Calculations on Au<sub>2</sub>Pd<sub>16</sub>Mg<sub>9</sub>Ca<sub>9</sub>Si<sub>18</sub> [P1] (middle pair) with hybrid DFT (HSE06) (remark: doubtful: it includes the strain energy of another functional's geometry) yield an energy of the pair relative to the two isolated defects of 0.055 eV.